First-principles data

HSE06 predicts that In on Ga's site next to a vacancy of Ga in wurtzite GaN in P63mc (charge 0, spin 3/2, about Cs symmetry, nucleus: Ga with 4 N at 1.93 to 1.94 Å, 1.94 Å from the atom with the most spin) (remark: the isotropic part lacks core polarization) has a principal value of A(⁶⁹Ga) closest to zero of -30.0 MHz, a ⁶⁹Ga A-tensor eigenvalue of intermediate magnitude of -32.9 MHz and a gallium-69 hyperfine parameter along the principal axis of strongest coupling of -33.7 MHz.